Simulation summary

hexagonal Rb3OI (11-20) surface [P63/mmc, #194], 11.6 Å thick film | HSE06 | nearest-neighbor distance averaged over all atoms: 2.884 Å | slab thickness between the outermost nuclei: 11.21 Å | shortest nearest-neighbor distance: 2.615 Å
monoclinic aluminium niobate (AlNbO4) [C2/c, #15], (010) surface, 10.1 Å thick film | HSE06 | nearest-neighbor distance averaged over all atoms: 1.825 Å | slab thickness between the outermost nuclei: 9.407 Å | shortest nearest-neighbor distance: 1.734 Å
orthorhombic InAg4Au (100) surface [Cmmm, #65], 6.1 Å thick film | r²SCAN | nearest-neighbor distance averaged over all atoms: 2.869 Å | slab thickness between the outermost nuclei: 4.214 Å | shortest nearest-neighbor distance: 2.823 Å
trigonal PuRb2Cl6 (10-10) surface [P-3m1, #164], 6.3 Å thick film | GGA-PBEsol | nearest-neighbor distance averaged over all atoms: 2.734 Å | slab thickness between the outermost nuclei: 4.081 Å | shortest nearest-neighbor distance: 2.542 Å
monoclinic InPdBa (001) surface [C2/m, #12], 5.7 Å thick film | r²SCAN | nearest-neighbor distance averaged over all atoms: 2.784 Å | slab thickness between the outermost nuclei: 3.704 Å | shortest nearest-neighbor distance: 2.705 Å
tetragonal Ca5Sr4Ba4 (101) surface [I4/m, #87], 5.5 Å thick film | r²SCAN | nearest-neighbor distance averaged over all atoms: 3.956 Å | slab thickness between the outermost nuclei: 4.912 Å | shortest nearest-neighbor distance: 3.857 Å
La2NiSb [Pnma], (010) surface, 11.2 Å film | r²SCAN | nearest-neighbor distance averaged over all atoms: 2.676 Å | slab thickness between the outermost nuclei: 9.200 Å | shortest nearest-neighbor distance: 2.432 Å
corundum-type indium sulphide (11-20) surface, 9.9 Å thick film | HSE06 | nearest-neighbor distance averaged over all atoms: 2.513 Å | slab thickness between the outermost nuclei: 9.503 Å | shortest nearest-neighbor distance: 2.441 Å
monoclinic SrP2 (001) surface [P21/c, #14], 8.9 Å thick film | GGA-PBEsol | nearest-neighbor distance averaged over all atoms: 2.448 Å | slab thickness between the outermost nuclei: 7.990 Å | shortest nearest-neighbor distance: 2.085 Å
orthorhombic Zn3SSeTe (100) surface [Imm2, #44], 6.1 Å thick film | r²SCAN | nearest-neighbor distance averaged over all atoms: 2.390 Å | slab thickness between the outermost nuclei: 4.692 Å | shortest nearest-neighbor distance: 2.297 Å
cubic GaTi4S8 (001) surface [F-43m, #216], 9.8 Å thick film | r²SCAN | nearest-neighbor distance averaged over all atoms: 2.317 Å | slab thickness between the outermost nuclei: 7.921 Å | shortest nearest-neighbor distance: 2.236 Å
trigonal Ga2Cu2ScY (11-20) surface [P-3m1, #164], 4.2 Å thick film | r²SCAN | nearest-neighbor distance averaged over all atoms: 2.567 Å | slab thickness between the outermost nuclei: 2.262 Å | shortest nearest-neighbor distance: 2.445 Å
trigonal Mg5CaP4 (11-20) surface [P-3m1, #164], 8.4 Å thick film | HSE06 | nearest-neighbor distance averaged over all atoms: 2.567 Å | slab thickness between the outermost nuclei: 6.516 Å | shortest nearest-neighbor distance: 2.501 Å
monoclinic carborundum (SiC) [Cm, #8], (010) surface, 7.4 Å thick film | GGA-PBEsol | nearest-neighbor distance averaged over all atoms: 1.756 Å | slab thickness between the outermost nuclei: 7.311 Å | shortest nearest-neighbor distance: 1.445 Å
tetragonal Ag8Y (110) surface [I4/mmm, #139], 18.6 Å thick film | r²SCAN | nearest-neighbor distance averaged over all atoms: 2.897 Å | slab thickness between the outermost nuclei: 16.89 Å | shortest nearest-neighbor distance: 2.871 Å
monoclinic PdEuKO3 (100) surface [C2/m, #12], 18.9 Å thick film | GGA-PBEsol | nearest-neighbor distance averaged over all atoms: 2.157 Å | slab thickness between the outermost nuclei: 16.68 Å | shortest nearest-neighbor distance: 1.959 Å